{"formula": "amorphous InGaZnO4 of low density (5.24 g/cm³)", "case": "O atom (neighbours In at 2.06 Å (which has 5 O), In at 2.06 Å (6 O), In at 2.14 Å (5 O), In at 2.64 Å (6 O)), defect-free, quenched sample 3", "xc": "LAK ΔSCF on r2SCAN geometries", "remark": "not checked against measurements; a learned potential made the glass", "O 1s binding energy relative to the average for oxygen in the defect-free film [eV]": -0.38}